{"formula": "(100) tetragonal HfO₂ surface", "case": "film 10.8 angstroms in thickness", "xc": "DFT-r2SCAN", "EA [eV]": 1.84, "lab value": "HfO2 (phase not stated): electron affinity 2.7 eV"}
{"formula": "SiSSe", "sg": "P3m1, trigonal", "case": "two-dimensional (2D) nanosheet, 3L", "xc": "DFT (LDA)", "remark": "doubtful", "EA [eV]": 5.61}
{"formula": "GaAl3As3Bi", "sg": "R3m", "case": "(11-20) surface, 8.3 Å film", "xc": "DFT-r2SCAN", "EA [eV]": 3.98}
{"formula": "(100) Na₃VO₄ surface", "sg": "I-42m, tetragonal", "case": "film 7.5 angstroms in thickness", "xc": "DFT-PBEsol", "EA [eV]": 3.35}
{"formula": "Cu2GaAlO4", "sg": "P-3m1", "case": "(10-10) surface, 7.6 Å film", "xc": "DFT (LDA)", "EA [eV]": 4.38}
{"formula": "(010) Cd₃SSeTe surface", "sg": "Imm2, orthorhombic", "case": "film 11.1 angstroms in thickness", "xc": "DFT-PBEsol", "EA [eV]": 4.45}
{"formula": "(0001) Y₂O₃ surface", "sg": "R-3c, rhombohedral", "case": "film 10.1 angstroms in thickness", "xc": "DFT-PBE", "EA [eV]": 1.21, "lab value": "Y2O3 (Ia-3): electron affinity 1.84 eV"}
{"formula": "BiScSe₂Te", "sg": "R3m, rhombohedral", "case": "two-dimensional (2D) nanosheet, 1-layer", "xc": "rVV10", "remark": "doubtful", "EA [eV]": 5.00}
{"formula": "wurtzite AlP", "sg": "P63mc", "case": "(11-20) surface, 3.9 Å film", "xc": "DFT (LDA)", "EA [eV]": 3.78}
{"formula": "GaAlN2", "sg": "P3m1", "case": "(11-20) surface, 7.9 Å film", "xc": "HSE06@PBE", "EA [eV]": 3.18}
{"formula": "ZrSn₃Se₈", "case": "two-dimensional (2D) nanosheet", "xc": "DFT-PBE", "EA [eV]": 5.79}
{"formula": "(11-20) Sc₂CSe surface", "sg": "R3m, rhombohedral", "case": "film 11.4 angstroms in thickness", "xc": "DFT-r2SCAN", "EA [eV]": 2.22}
{"formula": "(11-20) HgZnS₂ surface", "sg": "R3m, rhombohedral", "case": "film 4.0 angstroms in thickness", "xc": "DFT-PBEsol", "EA [eV]": 4.01}
{"formula": "beta-HfNCl", "case": "two-dimensional (2D) nanosheet, 1-layer", "xc": "DFT-PBEsol", "EA [eV]": 4.32}
{"formula": "(100) GaAlP₂ surface", "sg": "Pmn2₁, orthorhombic", "case": "film 7.7 angstroms in thickness", "xc": "HSE06@PBE", "EA [eV]": 3.57}
{"formula": "cubic BAs", "sg": "F-43m", "case": "(110) surface, 16.9 Å film", "xc": "DFT-PBEsol", "EA [eV]": 4.87}
{"formula": "SnP₂S₆", "sg": "R3, rhombohedral", "case": "two-dimensional (2D) nanosheet, 2L", "xc": "DFT (LDA)", "EA [eV]": 5.29}
{"formula": "(11-20) CdHgSSe surface", "sg": "R3m, rhombohedral", "case": "film 6.3 angstroms in thickness", "xc": "DFT (LDA)", "EA [eV]": 4.70}
{"formula": "Bi6Sb2SeS11", "case": "sheet", "xc": "DFT-r2SCAN", "remark": "doubtful", "EA [eV]": 5.17}
{"formula": "(100) Si₃Ge₂Sn surface", "sg": "Imm2, orthorhombic", "case": "H-passivated thin film, t = 8.1 Å", "xc": "SCAN", "EA [eV]": 3.59}
{"formula": "(010) ScInAlN₃ surface", "sg": "Imm2, orthorhombic", "case": "film 6.7 angstroms in thickness", "xc": "WC", "EA [eV]": 2.94}
{"formula": "(001) BaLa₂HfO₆ surface", "sg": "P2₁/c, monoclinic", "case": "film 13.1 angstroms in thickness", "xc": "DFT-PBEsol", "EA [eV]": 1.15}
{"formula": "In3GaSe3S", "sg": "Cm", "case": "sheet, 1 layer", "xc": "r2SCAN+D3(BJ)", "remark": "doubtful", "EA [eV]": 4.31}
{"formula": "GeBi₂Te₄", "sg": "R-3m, rhombohedral", "case": "two-dimensional (2D) nanosheet, 1-layer", "xc": "rVV10", "EA [eV]": 4.41}